Calculated properties

HfZrO4 (P-1), (001) surface
functional: r²SCAN
DFT-r2SCAN CO adsorption energy: -0.72 eV
DFT-r2SCAN H2O adsorption energy: -1.81 eV
r²SCAN relative adsorption energy ΔΔE_ads(CO − H2O): 1.09 eV